zinc-blende SiGe (F-43m), interstitial F, an ordered alloy, net spin 0 μB at charge +1 and 1 μB at charge 0 by HISS (remark: the same atoms are lower as another defect; one charge is never the lowest (negative U); from an extrapolated curve; such values missed their lab check) => relaxation energy (charge 0, from the geometry of charge +1) 0.24 eV, Huang Rhys factor (charge 0, from the geometry of charge +1) 14
β-trisilicon tetranitride (No. 176), Ti substituting for Si, net spin 1 μB at charge -1 and 2 μB at charge -2 by r²SCAN (remark: such values missed their lab check) => relaxation energy (charge -1, from the geometry of charge -2) 0.72 eV, Huang Rhys factor (charge -1, from the geometry of charge -2) 14, effective phonon energy (charge -1, along the -1/-2 configuration coordinate) 40 meV, relaxation energy (charge -2, from the geometry of charge -1) 0.66 eV, Huang Rhys factor (charge -2, from the geometry of charge -1) 13, effective phonon energy (charge -2, along the -1/-2 configuration coordinate) 39 meV
alpha-aluminum(III) oxide, Sb substituting for Al, net spin 1 μB at charge -3 and 0 μB at charge -4, in a metastable form at charge -3 by r²SCAN (remark: one charge is never the lowest (negative U); an unsure charge correction; such values missed their lab check) => relaxation energy (charge -3, from the geometry of charge -4) 1.45 eV, Huang Rhys factor (charge -3, from the geometry of charge -4) 44, effective phonon energy (charge -3, along the -3/-4 configuration coordinate) 26 meV, relaxation energy (charge -4, from the geometry of charge -3) 1.45 eV, Huang Rhys factor (charge -4, from the geometry of charge -3) 44, effective phonon energy (charge -4, along the -3/-4 configuration coordinate) 26 meV
monoclinic hafnium(IV) oxide (No. 14), Ni substituting for Hf, net spin 2 μB at charge -2 and 1 μB at charge -3 by r²SCAN (remark: such values missed their lab check) => relaxation energy (charge -2, from the geometry of charge -3) 1.62 eV
low quartz (silicon(IV) oxide), P substituting for O, net spin 1 μB at charge +4 and 0 μB at charge +3, in a metastable form at charge +3 by r²SCAN (remark: it has rearranged away from the named sites; one charge is never the lowest (negative U); a lower electronic state was found; an unsure charge correction; such values missed their lab check) => relaxation energy (charge +4, from the geometry of charge +3) 1.14 eV, Huang Rhys factor (charge +4, from the geometry of charge +3) 26, effective phonon energy (charge +4, along the +4/+3 configuration coordinate) 34 meV, relaxation energy (charge +3, from the geometry of charge +4) 1.09 eV, Huang Rhys factor (charge +3, from the geometry of charge +4) 28, effective phonon energy (charge +3, along the +4/+3 configuration coordinate) 30 meV
c-elemental silicon, substitutional Au impurity neighboring a substitutional In impurity, net spin 1 μB at charge -1 and 0 μB at charge -2 by DD-r2SCAN (remark: such values missed their lab check) => relaxation energy (charge -1, from the geometry of charge -2) 0.13 eV, Huang Rhys factor (charge -1, from the geometry of charge -2) 8.8, effective phonon energy (charge -1, along the -1/-2 configuration coordinate) 14 meV, relaxation energy (charge -2, from the geometry of charge -1) 0.12 eV, Huang Rhys factor (charge -2, from the geometry of charge -1) 8.8, effective phonon energy (charge -2, along the -1/-2 configuration coordinate) 14 meV
wurtzite gallium mononitride (No. 186), Be substituting for Ga, net spin 1 μB at charge 0 and 0 μB at charge -1 by HISS (remark: this level is far from its measurements; from an extrapolated curve; such values missed their lab check) => relaxation energy (charge 0, from the geometry of charge -1) 1.23 eV, Huang Rhys factor (charge 0, from the geometry of charge -1) 31
InGaZnO$_4$ (indium gallium zinc oxide) (No. 10), Li substituting for Zn, with its cations ordered, net spin 2 μB at charge +1 and 1 μB at charge 0 by DD-r2SCAN (remark: from an extrapolated curve; such values missed their lab check) => relaxation energy (charge +1, from the geometry of charge 0) 1.04 eV, Huang Rhys factor (charge +1, from the geometry of charge 0) 30